Compound, Space group, System, Functional, Remark, Average DOS within approximately ±0.4 eV of the Fermi level [states/eV per atom]
tetragonal Ba₂AgZn₄Al₃, "P4̄m2, no. 115", "neutral vacancy on the Ag sublattice (VAg), supercell size: 40 atoms", PBEsol, -, 0.538
orthorhombic Au₄InSn₂, "Pbam, no. 55", "Ag atom occupying an Au lattice site (AgAu) (next to 2 Au, 2 In and 3 Sn), 1 of 16 replaced", r2SCAN, doubtful, 0.295
Y8As3Te4Se, R-3m, -, PBEsol, -, 0.384
trigonal Mg₃Sc₃CuGe₂, "P31m, no. 157", "Sb atom occupying a Ge lattice site (SbGe), 1 of 6 replaced", HSE06, -, 0.368